Ga1 Na1 Te4 Zn2 (space group I-42m) | r2SCAN+rVV10 | rigidity modulus 13 GPa | tensile modulus 34 GPa
Mn3Fe5 (space group Cmmm), (311) surface | r2SCAN meta-GGA | specific surface energy 2.31 J/m^2
Co1 Fe6 (space group R-3m), (01-18) slab | r2SCAN meta-GGA | specific surface energy 2.73 J/m^2
Al3 Ir2 Sr1 (space group P6/mmm) | r2SCAN meta-GGA | mass per unit volume 8.36 g/cm3 | E_compound − E_competing phases 165 meV per atom | energy of cohesion 5.13 eV per atom | density of states at the Fermi level 0.44 per eV per atom
Nb1 Te8 Ti4 (space group C2/m) | r2SCAN+rVV10 (remark: the magnetic order is undecided) | largest site-resolved magnetic moment 0.93 μB | magnetization 0.10 T | abs((N_↑ − N_↓)/(N_↑ + N_↓)) at E_F 58 % | E(lowest non-FM order) − E(FM) 4 meV per magnetic atom
Ni2 Rh1 (space group I4/mmm) | r2SCAN meta-GGA | mass per unit volume 10.30 g/cm3 | E_compound − E_competing phases 26 meV per atom | energy of cohesion 4.89 eV per atom | density of states at the Fermi level 0.86 per eV per atom
H2 Mg5 O6 (space group P-3m1) | r2SCAN+rVV10 | K_0 102 GPa
NaBiTi2O6 (space group R3) | r2SCAN meta-GGA | magnetization M 0.00 μB/atom